ZnV3O6 (P1) by r2SCAN+U => crystallographic density D$_x$ 5.14 g/cc
BaZnTi2N4 (R-3m) by r²SCAN => crystallographic density D$_x$ 6.27 g/cc, E$_{hull}$ (compound itself excluded from the hull) 322 meV atom⁻¹, cohesive energy 4.98 eV atom⁻¹, N(E$_F$) 0.24 per eV per atom
GeO$_2$ (C2/m) by r²SCAN => crystallographic density D$_x$ 4.46 g/cc, E$_{hull}$ (compound itself excluded from the hull) 105 meV atom⁻¹, cohesive energy 4.90 eV atom⁻¹; vs observed: GeO2 (phase not stated): cohesive energy 5.01 eV per atom (heats of formation); GeO2 (rutile, P42/mnm): density 6.286 g/cm³ (293 K, X-ray)
Co$_2$NiCu$_3$As$_3$ (P6$_3$/mmc) by r2SCAN+rVV10 => crystallographic density D$_x$ 8.81 g/cc, E$_{hull}$ (compound itself excluded from the hull) 265 meV atom⁻¹, cohesive energy 3.97 eV atom⁻¹, N(E$_F$) 0.48 per eV per atom
LaScHfO$_5$ (C2/m) by r²SCAN => crystallographic density D$_x$ 6.65 g/cc, E$_{hull}$ (compound itself excluded from the hull) 122 meV atom⁻¹, cohesive energy 7.29 eV atom⁻¹
W6Ge (P4/nmm) by r²SCAN => crystallographic density D$_x$ 17.79 g/cc, E$_{hull}$ (compound itself excluded from the hull) 43 meV atom⁻¹, cohesive energy 7.34 eV atom⁻¹, N(E$_F$) 0.34 per eV per atom
RuSbTe$_4$ (Pm) by r2SCAN+rVV10 => crystallographic density D$_x$ 7.30 g/cc, E$_{hull}$ (compound itself excluded from the hull) 76 meV atom⁻¹, cohesive energy 3.44 eV atom⁻¹, N(E$_F$) 0.05 per eV per atom
FeInIrS$_5$ (P2/m) by r2SCAN+rVV10 => crystallographic density D$_x$ 5.64 g/cc, E$_{hull}$ (compound itself excluded from the hull) 67 meV atom⁻¹, cohesive energy 4.37 eV atom⁻¹
FeSnSe$_2$O$_6$ (P1) by r2SCAN+U+rVV10 => crystallographic density D$_x$ 5.09 g/cc, E$_{hull}$ (compound itself excluded from the hull) 71 meV atom⁻¹
CaMg$_2$N$_2$ (P-3m1) by r²SCAN => crystallographic density D$_x$ 2.96 g/cc, E$_{hull}$ (compound itself excluded from the hull) -48 meV atom⁻¹, cohesive energy 4.00 eV atom⁻¹
Zr$_2$PtSb$_4$ (P2$_1$/m) by r2SCAN+rVV10 => crystallographic density D$_x$ 8.97 g/cc, E$_{hull}$ (compound itself excluded from the hull) 173 meV atom⁻¹, cohesive energy 4.76 eV atom⁻¹, N(E$_F$) 0.40 per eV per atom
CuMoS$_2$ (P2$_1$/c) by r2SCAN+rVV10 => crystallographic density D$_x$ 5.70 g/cc, E$_{hull}$ (compound itself excluded from the hull) 74 meV atom⁻¹, cohesive energy 4.74 eV atom⁻¹, N(E$_F$) 0.15 per eV per atom
MgNb2N4 (Ima2) by r2SCAN+rVV10 => crystallographic density D$_x$ 5.14 g/cc, E$_{hull}$ (compound itself excluded from the hull) 78 meV atom⁻¹, cohesive energy 6.11 eV atom⁻¹
GdV (P4/nmm) by r²SCAN => crystallographic density D$_x$ 7.28 g/cc, E$_{hull}$ (compound itself excluded from the hull) 182 meV atom⁻¹, cohesive energy 4.16 eV atom⁻¹, N(E$_F$) 0.92 per eV per atom
CuHfTaTe$_5$ (P2$_1$/m) by r2SCAN+rVV10 => crystallographic density D$_x$ 7.65 g/cc, E$_{hull}$ (compound itself excluded from the hull) 37 meV atom⁻¹, cohesive energy 4.50 eV atom⁻¹, N(E$_F$) 0.06 per eV per atom
LaNbF$_7$ (Pmmm) by r2SCAN+rVV10 => crystallographic density D$_x$ 3.94 g/cc, E$_{hull}$ (compound itself excluded from the hull) 122 meV atom⁻¹, cohesive energy 5.63 eV atom⁻¹, N(E$_F$) 0.13 per eV per atom
Li$_5$N (C2/m) by r²SCAN => crystallographic density D$_x$ 0.94 g/cc, E$_{hull}$ (compound itself excluded from the hull) 11 meV atom⁻¹, cohesive energy 2.40 eV atom⁻¹, N(E$_F$) 0.16 per eV per atom
AlRuVO$_5$ (P2$_1$/c) by r2SCAN+U => crystallographic density D$_x$ 5.55 g/cc, E$_{hull}$ (compound itself excluded from the hull) 32 meV atom⁻¹
CuGe$_2$O$_5$ (P2/m) by r²SCAN => crystallographic density D$_x$ 6.21 g/cc, cohesive energy 4.77 eV atom⁻¹
K4CaTi4Te9 (P3m1) by r²SCAN => crystallographic density D$_x$ 4.58 g/cc, E$_{hull}$ (compound itself excluded from the hull) 58 meV atom⁻¹, cohesive energy 3.58 eV atom⁻¹, N(E$_F$) 0.31 per eV per atom
Cu$_5$InSe$_4$ (P1) by r2SCAN+rVV10 => crystallographic density D$_x$ 6.36 g/cc, E$_{hull}$ (compound itself excluded from the hull) 41 meV atom⁻¹, N(E$_F$) 0.06 per eV per atom
La$_5$YGe$_4$ (P312) by r²SCAN => crystallographic density D$_x$ 6.04 g/cc, E$_{hull}$ (compound itself excluded from the hull) 107 meV atom⁻¹, cohesive energy 4.75 eV atom⁻¹, N(E$_F$) 0.60 per eV per atom
wurtzite HgS by r2SCAN+rVV10 => crystallographic density D$_x$ 7.54 g/cc, cohesive energy 2.11 eV atom⁻¹, N(E$_F$) 0.003 per eV per atom; vs observed: HgS (P3121): density 8.09 g/cm³ (vermilion); HgS (phase not stated): cohesive energy 398.3 kJ/mol (enthalpy of atomisation at 298.15 K)
ZnSn2SiO5 (P212121) by r2SCAN+rVV10 => crystallographic density D$_x$ 4.95 g/cc, E$_{hull}$ (compound itself excluded from the hull) 84 meV atom⁻¹, cohesive energy 5.04 eV atom⁻¹
NbMoO$_3$BrF$_4$ (P-1) by rev-vdW-DF2 => crystallographic density D$_x$ 3.63 g/cc, E$_{hull}$ (compound itself excluded from the hull) 50 meV atom⁻¹
Li2Cu2O3 (Pnnm) by r²SCAN => crystallographic density D$_x$ 4.65 g/cc, E$_{hull}$ (compound itself excluded from the hull) 52 meV atom⁻¹, cohesive energy 4.06 eV atom⁻¹
NaFe$_4$In$_5$Mo$_6$O$_{32}$ (P1) by r2SCAN+U => crystallographic density D$_x$ 4.96 g/cc, E$_{hull}$ (compound itself excluded from the hull) 67 meV atom⁻¹
CoOF (Pmn2$_1$) by r²SCAN => crystallographic density D$_x$ 5.04 g/cc, cohesive energy 4.49 eV atom⁻¹
Gd$_4$O$_5$ (C2/m) by r²SCAN => crystallographic density D$_x$ 7.87 g/cc, E$_{hull}$ (compound itself excluded from the hull) 58 meV atom⁻¹, cohesive energy 6.75 eV atom⁻¹
Ni2Pd5Cu4Au (Pmma) by r²SCAN => crystallographic density D$_x$ 11.44 g/cc, E$_{hull}$ (compound itself excluded from the hull) 24 meV atom⁻¹, cohesive energy 4.14 eV atom⁻¹, N(E$_F$) 0.50 per eV per atom
TiMn$_3$RuP$_4$ (C2/m) by r2SCAN+rVV10 => crystallographic density D$_x$ 5.80 g/cc, E$_{hull}$ (compound itself excluded from the hull) 84 meV atom⁻¹, cohesive energy 4.73 eV atom⁻¹, N(E$_F$) 0.40 per eV per atom
PdScTe$_3$ (P4mm) by r2SCAN+rVV10 => crystallographic density D$_x$ 7.14 g/cc, E$_{hull}$ (compound itself excluded from the hull) 206 meV atom⁻¹, cohesive energy 3.93 eV atom⁻¹, N(E$_F$) 0.40 per eV per atom